{"compound": "HfCrIr2", "space_group": "#123", "method": "DFT (r2SCAN)", "absolute local spin moment on Cr including SOC [μB]": 3.22}
{"compound": "Cs2NbI5Br", "space_group": "I4mm", "method": "r2SCAN+rVV10", "absolute local spin moment on Nb including SOC [μB]": 0.67}
{"compound": "NpH3 (neptunium trihydride)", "space_group": "#36", "method": "DFT (r2SCAN)", "absolute local spin moment on Np including SOC [μB]": 3.01, "net μ_spin (SOC) [μB per formula unit]": 1.29}
{"compound": "AgBiMnCl6", "space_group": "#163", "method": "r2SCAN+U+rVV10", "absolute local spin moment on Mn including SOC [μB]": 4.49}
{"compound": "MnPtGa", "space_group": "#189", "method": "DFT (r2SCAN)", "absolute local spin moment on Mn including SOC [μB]": 3.96, "net μ_spin (SOC) [μB per formula unit]": 4.06}
{"compound": "Ba2NpMoO6", "space_group": "C2/m", "method": "r2SCAN+U", "absolute local spin moment on Np including SOC [μB]": 1.64, "absolute local spin moment on Mo including SOC [μB]": 1.66}
{"compound": "K3PuF6", "space_group": "#14", "method": "r2SCAN+U", "absolute local spin moment on Pu including SOC [μB]": 4.22, "net μ_spin (SOC) [μB per formula unit]": 4.86}
{"compound": "Pt2TiAl", "space_group": "#47", "method": "DFT (r2SCAN)", "absolute local spin moment on Ti including SOC [μB]": 0.53}
{"compound": "MnFeSn4", "space_group": "#140", "method": "DFT (r2SCAN)", "absolute local spin moment on Mn including SOC [μB]": 3.82, "absolute local spin moment on Fe including SOC [μB]": 2.38}
{"compound": "FePt9In2", "space_group": "#123", "method": "DFT (r2SCAN)", "absolute local spin moment on Fe including SOC [μB]": 3.61, "net μ_spin (SOC) [μB per formula unit]": 4.85}
{"compound": "MnAg2Au6", "space_group": "#12", "method": "DFT (r2SCAN)", "absolute local spin moment on Mn including SOC [μB]": 4.31, "net μ_spin (SOC) [μB per formula unit]": 4.41}
{"compound": "Ca3NpO6", "space_group": "R-3", "method": "r2SCAN+U", "absolute local spin moment on Np including SOC [μB]": 0.98}
{"compound": "Co2RhIr", "space_group": "#119", "method": "DFT (r2SCAN)", "absolute local spin moment on Co including SOC [μB]": 1.96, "absolute local spin moment on Rh including SOC [μB]": 0.17, "absolute local spin moment on Ir including SOC [μB]": 0.37, "net μ_spin (SOC) [μB per formula unit]": 4.20}
{"compound": "K3La3USe8", "space_group": "R-3m", "method": "r2SCAN+rVV10", "absolute local spin moment on U including SOC [μB]": 1.86}
{"compound": "HgCoCl4", "space_group": "#112", "method": "r2SCAN+U+rVV10", "absolute local spin moment on Co including SOC [μB]": 2.59, "net μ_spin (SOC) [μB per formula unit]": 3.00}
{"compound": "MgVRhIr", "space_group": "#216", "method": "DFT (r2SCAN)", "absolute local spin moment on V including SOC [μB]": 0.82, "absolute local spin moment on Rh including SOC [μB]": 0.21, "net μ_spin (SOC) [μB per formula unit]": 1.00}
{"compound": "Ta6NbFe5", "space_group": "#71", "method": "DFT (r2SCAN)", "absolute local spin moment on Ta including SOC [μB]": 0.30, "absolute local spin moment on Fe including SOC [μB]": 1.64, "net μ_spin (SOC) [μB per formula unit]": 4.56}
{"compound": "KPdNpTe3", "space_group": "#11", "method": "r2SCAN+rVV10", "absolute local spin moment on Np including SOC [μB]": 3.23}
{"compound": "Rb3Y2NpTe6", "space_group": "#12", "method": "r2SCAN+rVV10", "absolute local spin moment on Np including SOC [μB]": 3.70, "net μ_spin (SOC) [μB per formula unit]": 3.88}
{"compound": "Rb2ScPuS4", "space_group": "#10", "method": "r2SCAN+rVV10", "absolute local spin moment on Pu including SOC [μB]": 4.51}
{"compound": "TlMnGeSe3", "space_group": "#11", "method": "r2SCAN+rVV10", "absolute local spin moment on Mn including SOC [μB]": 3.94}
{"compound": "VRhPtZn", "space_group": "#99", "method": "DFT (r2SCAN)", "absolute local spin moment on V including SOC [μB]": 1.07}
{"compound": "Zr3CoAl3Sn2", "space_group": "P-62m", "method": "DFT (r2SCAN)", "absolute local spin moment on Co including SOC [μB]": 1.07, "net μ_spin (SOC) [μB per formula unit]": 1.47}
{"compound": "ScHfCo", "space_group": "#12", "method": "DFT (r2SCAN)", "absolute local spin moment on Co including SOC [μB]": 0.92}